Computed values

Compound  Case  Functional  Remark  Quadrupole coupling constant C_Q of ¹¹⁵In [MHz]  η<sub>Q</sub>
non-crystalline InGaZnO<sub>4</sub> formed by cooling at 3 kelvin per picosecond  In atom (bonded to 5 O; 3.50 Å from the defect) at an O vacancy holding one H (charge +1; as H on metal; the missing O was bonded to 1 In, 1 Ga and 2 Zn; nearest metals Ga at 1.9 Å, Zn at 2.1 Å, Zn at 2.5 Å, In at 2.6 Å and Ga at 3.5 Å)  DFT-r2SCAN  such values missed their lab check, which had only other elements; a learned potential made the glass  183  0.26